DFT results

formula, system, method, remark, result
H3PO4-assisted hydrolysis of the Si–O bond in the SiO2 cluster model Si(OH)F2-OSi(OH)3 in aqueous solution, "3 further explicit waters, etchant at 1 mol/L, associative path", PBE0-D3(BJ)/SMD//B3LYP-D4, "this method missed its lab check; in ωB97M-V/SMD it lies below a neighboring minimum, so is no barrier from that side", Gibbs free energy change at 25 °C from the isolated reactants to the third transition state (transfer of hydrogen) 36.8 kJ/mol
"the aqueous cleavage of the Si-O bond of Si(OH)-O at a corner of the prism Si6O9, on the edge between its two triangles, whose other corners bear H (a cluster model of SiO2) by HF2⁻", "3 further explicit waters, etchant at 1 mol/L, associative path", r2SCAN-D4/SMD//B3LYP-D4, "this method missed its lab check; in ωB97M-V/SMD it lies below a neighboring minimum, so is no barrier from that side", "G(TS3, Si-O breaking + H transfer) − G(separated reactants) at 25 °C 29.3 kJ/mol"
the aqueous cleavage of the Si-O bond of SiH3-OSiH3 (a cluster model of hydrogen silsesquioxane) by HF, "3 further explicit waters, etchant at 1 mol/L, associative path", r2SCAN-D4/SMD//B3LYP-D4, "this method missed its lab check; no saddle was found, so a constrained structure stands in for it", "G(TS3, Si-O breaking) − ΣG(isolated reactants) at 25 °C 30.2 kJ/mol"
aqueous cleavage of the Ge-O bond of GeH(GeH3)2-OH (a cluster model of germanium) by HF2⁻, "3 further explicit waters, etchant at 1 mol/L, associative path", LC-ωPBE-D3(BJ)/SMD//B3LYP-D4, "this method missed its lab check; no saddle was found, so a constrained structure stands in for it", "G(TS3, Ge-O breaking) − ΣG(isolated reactants) at 25 °C 29.2 kJ/mol"
wet-etch step in which HCl in water breaks the Ga-P bond of the GaP cluster model Ga(OH)2(H2O)-PH2, "3 further explicit waters, etchant at 1 mol/L, its parts already together, a path on which the metal first binds the new group", DLPNO-CCSD(T)/CBS//B3LYP-D4 plus ωB97M-V/SMD solvation, "this method missed its lab check; in ωB97M-V/SMD it lies below a neighboring minimum, so is no barrier from that side; includes the metal's uptake of water; the metal may hold too few waters", "G(TS3, Ga-P breaking) − ΣG(isolated reactants) at 25 °C -33.3 kJ/mol"
the aqueous cleavage of the Mo-O bond of MoO2(OH)-OMoO2OH (a cluster model of MoO3) by HF2⁻, "3 further explicit waters, etchant at 1 mol/L, a path on which the metal first binds the new group", PBE0-D3(BJ)/SMD//B3LYP-D4, "this method missed its lab check; in ωB97M-V/SMD it lies below a neighboring minimum, so is no barrier from that side; includes the metal's uptake of water; the metal may hold too few waters; forms with a further bridge, which can be much lower, were left out", "G(TS3, Mo-O breaking) − ΣG(isolated reactants) at 25 °C -8.7 kJ/mol"
"Si–O bond scission in Si(OSiH3)F2-OSiH3, a molecular model of SiO2, via acidic hydrolysis with H3O⁺ in water", "3 further explicit waters, etchant at 1 mol/L, associative path", r2SCAN-D4/SMD//B3LYP-D4, "this method missed its lab check; probably too high, as the hydronium must stay beside the bond", "Gibbs free energy change at 25 °C from the isolated reactants to the third transition state (transfer of hydrogen) 71.6 kJ/mol; ΔG of adduct intermediate IM4 with respect to the separate reactants at 25 °C 71.0 kJ/mol; free-energy difference at 25 °C (fifth intermediate, an adduct, minus separated reactants) 69.0 kJ/mol; Gibbs free energy change at 25 °C on going from the separated reactants to transition state 4 (breaking of the Si-O bond) 75.4 kJ/mol; Gibbs free energy change from the separated reactants to the product complex at 25 °C 51.9 kJ/mol"
the aqueous oxidation of the Ge-Si bond of GeH2(SiH3)-SiH3 (a cluster model of SiGe) by H2O2 with NH3, "3 further explicit waters, etchant at 1 mol/L, its parts already together, multistep oxidation", PBE0-D3(BJ)/SMD//B3LYP-D4, this method missed its lab check; the vibrations don't confirm a saddle, "Gibbs energy of the third transition state relative to the separated reactants (Ge-O forms, O-O breaks and 2 H transfers, 25 °C) 85.0 kJ/mol"
the aqueous cleavage of the Si-O bond of Si(CH3)(OH)2-OSiH3 (a cluster model of a low-k organosilicate) by HF with H3O⁺, "3 further explicit waters, etchant at 1 mol/L, its parts already together, associative path", DLPNO-CCSD(T)/CBS//B3LYP-D4 plus ωB97M-V/SMD solvation, "this method missed its lab check; in ωB97M-V/SMD it lies below a neighboring minimum, so is no barrier from that side", "G(TS3, Si-O breaking + H transfer) − G(separated reactants) at 25 °C 39.4 kJ/mol"
attack of HF(aq) that breaks the Si–N bond of Si(OH)3-NHSiF3 (a cluster representing silicon nitride), "3 further explicit waters, etchant at 1 mol/L, associative path", r2SCAN-D4/SMD//B3LYP-D4, "this method missed its lab check; in ωB97M-V/SMD it lies below a neighboring minimum, so is no barrier from that side", "G(TS3, Si-N breaking) − ΣG(isolated reactants) at 25 °C 7.1 kJ/mol"
the aqueous cleavage of the Si-N bond of Si(NHSiH3)2(OH)-NHSiH3 (a cluster model of silicon nitride) by NH2OH (by its O), "3 further explicit waters, etchant at 1 mol/L, associative path", LC-ωPBE-D3(BJ)/SMD//B3LYP-D4, this method missed its lab check, "G(TS3, Si-N breaking) − ΣG(isolated reactants) at 25 °C 46.3 kJ/mol; Gibbs free energy change from the separated reactants to the product complex at 25 °C 8.1 kJ/mol"
aqueous-phase Ge–H bond breaking by the OH⁻ ion in GeH(GeH3)F-H (a molecular model of germanium), "3 further explicit waters, etchant at 1 mol/L, associative path", ωB97M-V/C-PCM//B3LYP-D4, "this method missed its lab check; in ωB97M-V/SMD it lies below a neighboring minimum, so is no barrier from that side", Gibbs free energy change at 25 °C from the isolated reactants to the third transition state (transfer of hydrogen) 84.7 kJ/mol
aqueous cleavage of the Sb-O bond of Sb(OH)2-OSb(OH)2 (a cluster model of the native oxide of a III-V compound of Sb) by HF2⁻, "3 further explicit waters, etchant at 1 mol/L, associative path", ωB97M-V/C-PCM//B3LYP-D4, "this method missed its lab check; no saddle was found, so a constrained structure stands in for it", "G(TS3, Sb-O breaking) − ΣG(isolated reactants) at 25 °C 21.0 kJ/mol"
breaking of the Si-N bond by OH⁻(aq) in SiN_x modeled as the cluster Si(NHSiH3)2(NH2)-NHSiH3, "3 further explicit waters, etchant at 1 mol/L, associative path", r2SCAN-D4/SMD//B3LYP-D4, "this method missed its lab check; in ωB97M-V/SMD it lies below a neighboring minimum, so is no barrier from that side", "G(TS3, Si-N breaking) − ΣG(isolated reactants) at 25 °C 45.5 kJ/mol"
breaking of the Si-N bond by OH⁻(aq) in SiN_x modeled as the cluster Si(NHSiH3)F2-NHSiH3, "3 further explicit waters, etchant at 1 mol/L, associative path", ωB97M-V/SMD//B3LYP-D4, "this method missed its lab check; in ωB97M-V/SMD it lies below a neighboring minimum, so is no barrier from that side", "G(TS3, Si-N breaking + H transfer) − G(separated reactants) at 25 °C -0.9 kJ/mol"
wet-etch step in which HF in water breaks the Ga-P bond of the GaP cluster model Ga(OH)2(H2O)-PH2, "3 further explicit waters, etchant at 1 mol/L, a path on which the metal first binds the new group", r2SCAN-D4/SMD//B3LYP-D4, "this method missed its lab check; in ωB97M-V/SMD it lies below a neighboring minimum, so is no barrier from that side; includes the metal's uptake of water; the metal may hold too few waters", "G(TS3, Ga-P breaking) − ΣG(isolated reactants) at 25 °C -20.9 kJ/mol"
aqueous Si-Si cleavage reaction between HF and the SiH2(OH)-Si(OH)3 cluster model of silicon, "3 further explicit waters, etchant at 1 mol/L, associative path", ωB97M-V/C-PCM//B3LYP-D4, "this method missed its lab check; in ωB97M-V/SMD it lies below a neighboring minimum, so is no barrier from that side", free energy of the third transition state (3 hydrogen transfers) relative to the isolated reactants at 25 °C 69.1 kJ/mol
aqueous-phase oxidation of SiF3-SnH3 (a cluster representing SiGeSn) at the Si-Sn bond by the HO2⁻ ion, "3 further explicit waters, etchant at 1 mol/L, multistep oxidation", PBE0-D3(BJ)/SMD//B3LYP-D4, "this method missed its lab check; no saddle was found, so a constrained structure stands in for it; in ωB97M-V/SMD it lies below a neighboring minimum, so is no barrier from that side", free-energy change at 25 °C on going from the isolated reactants to the third transition state (formation of the Si-O bond) -50.2 kJ/mol
H3PO4-assisted attack of water on Si(OH)3-OSn(OH)3 (a cluster representing tin silicate) that breaks the Si–O bond in aqueous solution, "3 further explicit waters, etchant at 1 mol/L, associative path", ωB97M-V/SMD//B3LYP-D4, "this method missed its lab check; in ωB97M-V/SMD it lies below a neighboring minimum, so is no barrier from that side; includes the metal's uptake of water; the metal may hold too few waters; forms with a further bridge, which can be much lower, were left out", Gibbs free energy change at 25 °C from the isolated reactants to the third transition state (transfer of hydrogen) 12.0 kJ/mol
aqueous cleavage of the B-N bond of B(OH)2-NHBH2 (a cluster model of boron nitride) by HF2⁻, "3 further explicit waters, etchant at 1 mol/L, associative path", LC-ωPBE-D3(BJ)/SMD//B3LYP-D4, "this method missed its lab check; in ωB97M-V/SMD it lies below a neighboring minimum, so is no barrier from that side", "G(TS3, B-N breaking) − ΣG(isolated reactants) at 25 °C 63.9 kJ/mol"
"the aqueous cleavage of the Ga-O bond of Ga(OH)2(H2O)-OIn(OH)2(H2O) (a cluster model of an oxide of In, Ga, Zn or Sn, such as IGZO or ITO) by HF2⁻", "3 further explicit waters, etchant at 1 mol/L, a path on which the metal first binds the new group", ωB97M-V/SMD//B3LYP-D4, "this method missed its lab check; no saddle was found, so a constrained structure stands in for it; includes the metal's uptake of water; the metal may hold too few waters; forms with a further bridge, which can be much lower, were left out", "G(TS3, Ga-O breaking) − ΣG(isolated reactants) at 25 °C -35.0 kJ/mol"
the aqueous oxidation of the Ge-Si bond of Ge(OSiH3)3-SiH3 (a cluster model of SiGe under its native oxide) by HO2⁻, "3 further explicit waters, etchant at 1 mol/L, multistep oxidation", PBE0-D3(BJ)/SMD//B3LYP-D4, "this method missed its lab check; in ωB97M-V/SMD it lies below a neighboring minimum, so is no barrier from that side", "G(TS3, Ge-Si breaking) − ΣG(isolated reactants) at 25 °C -4.5 kJ/mol"
Si–O bond-breaking step in the wet etching of SiO2 (modeled by the Si(OH)2F-OSi(OH)3 cluster) by aqueous HF with H3PO4, "3 further explicit waters, etchant at 1 mol/L, its parts already together, associative path", PBE0-D3(BJ)/SMD//B3LYP-D4, "this method missed its lab check; in ωB97M-V/SMD it lies below a neighboring minimum, so is no barrier from that side", "G(TS3, Si-O breaking) − ΣG(isolated reactants) at 25 °C 38.5 kJ/mol"
the aqueous cleavage of the Si-O bond of Si(OH)2-O in the ring Si(OH)2O(SiH2O)3 (a cluster model of SiO2) by H3PO4, "3 further explicit waters, etchant at 1 mol/L, associative path", ωB97M-V/C-PCM//B3LYP-D4, "this method missed its lab check; in ωB97M-V/SMD it lies below a neighboring minimum, so is no barrier from that side", "G(TS3, Si-O breaking) − ΣG(isolated reactants) at 25 °C 62.3 kJ/mol"